Calculated properties

We ran r2SCAN meta-GGA on a Cu dopant on a Ni site (Cu_Ni) in PdNi2Ge4 (No. 166) (1/8 substitution) and found that its DOS within ~0.4 eV of EF is 0.338 states/eV per atom.
We ran AM05 on SrCu3 (C2/m) and found that its DOS within ~0.4 eV of EF is 0.449 states/eV per atom.
We ran SOGGA on neutral vanadium on the Zr site (site 2 of 2) in Hf3Zr4VN8 (No. 166) (periodic cell with 32 atoms) and found that its DOS within ~0.4 eV of EF is 0.365 states/eV per atom, its spin polarization near the Fermi level is 12.30 %, its total spin moment ms of the cell is 5.211 Bohr magnetons and its largest local magnetic moment (spin contribution) is 1.687 Bohr magnetons.
We ran HSE06 hybrid DFT on a neutral Mo monovacancy (V_Mo) in TaMo2CN2 (No. 187) (periodic cell with 24 atoms) and found that its DOS within ~0.4 eV of EF is 0.183 states/eV per atom.
We ran revTPSS on IrPt2PdSi4 (No. 6) and found that its DOS within ~0.4 eV of EF is 0.236 states/eV per atom.
We ran r²SCAN+D3(BJ)-ATM on neutral Sc on the Y site (Sc_Y) in YScGe2 (No. 26) (periodic cell with 32 atoms) and found that its DOS within ~0.4 eV of EF is 0.462 states/eV per atom.
When an I dopant on a Te site (I_Te) in Ag3SiTe4 (No. 121) (1/16 substitution) is calculated with OFR2, the DOS within ~0.4 eV of EF is 0.468 states/eV per atom.
We ran DFT (PBEsol) on Hf2MoPt (No. 225) and found that its DOS within ~0.4 eV of EF is 0.412 states/eV per atom.
When neutral Y on the Sc site (Y_Sc) in YScRhPt (No. 99) (periodic cell with 32 atoms) is calculated with DFT (PBEsol), the DOS within ~0.4 eV of EF is 0.557 states/eV per atom.
We ran HSE06 hybrid DFT on a Sb dopant on a Ge site (Sb_Ge) in SrMg2Zn2Ge2 (No. 166) (1/8 substitution) and found that its DOS within ~0.4 eV of EF is 0.214 states/eV per atom.
When Y2Ir3Zn (No. 166) is calculated with MGGAC, the DOS within ~0.4 eV of EF is 0.643 states/eV per atom.
We ran SCAN on gamma′-Fe3PtN and found that its DOS within ~0.4 eV of EF is 0.703 states/eV per atom, its spin polarization near the Fermi level is -74.15 % and its largest local magnetic moment (spin contribution) is 2.850 Bohr magnetons.
We ran optPBE-vdW on an Y dopant on a vanadium site (Y_V) in 211 MAX phase vanadium aluminum carbide (1/16 substitution) and found that its DOS within ~0.4 eV of EF is 0.590 states/eV per atom.
We ran r2SCAN meta-GGA on TaTi2C3 (No. 164) and found that its DOS within ~0.4 eV of EF is 0.241 states/eV per atom.
When Fe5Co7 (No. 156) is calculated with DFT (PBEsol) (remark: doubtful), the DOS within ~0.4 eV of EF is 1.392 states/eV per atom, the spin polarization near the Fermi level is -9.09 % and the largest local magnetic moment (spin contribution) is 2.109 Bohr magnetons.
We ran r2SCAN meta-GGA on neutral Au on the Ni site (Au_Ni) in ScNi4Au (No. 216) (periodic cell with 24 atoms) and found that its DOS within ~0.4 eV of EF is 0.874 states/eV per atom.
We ran DFT (PBEsol) on a Pt dopant on an Au site (Pt_Au) (next to 9 Au, 1 La and 4 Zn) in LaAu7Zn5 (No. 5) (1/14 substitution) and found that its DOS within ~0.4 eV of EF is 0.344 states/eV per atom.
When Zr3HfTi2Pd6 (No. 65) is calculated with HSE06 hybrid DFT, the DOS within ~0.4 eV of EF is 0.680 states/eV per atom and the excess enthalpy over a mechanical mixture of P4/mmm ZrTiPd2 and P4/mmm ZrHfPd2 is 2.603 meV/atom.
We ran r²SCAN+D3(BJ)-ATM+SOC on Nb5BGe3 (No. 193) and found that its DOS within ~0.4 eV of EF is 0.453 states/eV per atom.
When delta-Pd2Al3 (No. 164) is calculated with r²SCAN+rVV10, the DOS within ~0.4 eV of EF is 0.223 states/eV per atom.
When a Mg dopant on a Zn site (Mg_Zn) (site 2 of 3) in Y2AgZn4Al3 (No. 21) (1/12 substitution) is calculated with BEEF-vdW (remark: doubtful), the DOS within ~0.4 eV of EF is 0.403 states/eV per atom.
We ran r²SCAN-L on PtAu2 (I4/mmm) and found that its DOS within ~0.4 eV of EF is 0.452 states/eV per atom.
When Sn substituting for Ge in BaPdSiGe2 (I4mm) (1 in 10) is calculated with HSEsol, the DOS within ~0.4 eV of EF is 0.299 states/eV per atom.
When Au3SnBi3 (No. 148) is calculated with PBEsol+D3(BJ), the DOS within ~0.4 eV of EF is 0.455 states/eV per atom.
When a neutral Ir self-interstitial (Ir_i) in Y4Ir4Ga (No. 12) (periodic cell with 27 atoms) is calculated with TM, the DOS within ~0.4 eV of EF is 0.575 states/eV per atom.
We ran r²SCAN+SOC on a neutral Al-on-Ti antisite in TiMo5Al2 (P-4m2) (32-atom cell) and found that its DOS within ~0.4 eV of EF is 0.571 states/eV per atom.
We ran HSE06 hybrid DFT on Au5Ag (No. 187) and found that its DOS within ~0.4 eV of EF is 0.246 states/eV per atom.
We ran DFT (PBEsol) on a neutral Mg vacancy in BaMg2Au2 (I4/mmm) (25-atom cell) and found that its DOS within ~0.4 eV of EF is 0.492 states/eV per atom.
We ran TASK on LaSc3Al8 (No. 156) and found that its DOS within ~0.4 eV of EF is 0.478 states/eV per atom.
We ran HSE12s on a Ca dopant on a Mg site (Ca_Mg) in MgLa2Pd3As4 (No. 115) (1/4 substitution) and found that its DOS within ~0.4 eV of EF is 0.267 states/eV per atom.
We ran DFT (PBEsol) on a Cd dopant on a Mn site (Cd_Mn) in Mn2Co4AlGe (No. 166) (1/8 substitution) and found that its DOS within ~0.4 eV of EF is 0.583 states/eV per atom, its spin polarization near the Fermi level is 54.05 %, its total spin moment ms of the cell is 31.07 Bohr magnetons and its largest local magnetic moment (spin contribution) is 2.810 Bohr magnetons.
When Au8In (C2/m) is calculated with DFT (PBEsol), the DOS within ~0.4 eV of EF is 0.300 states/eV per atom.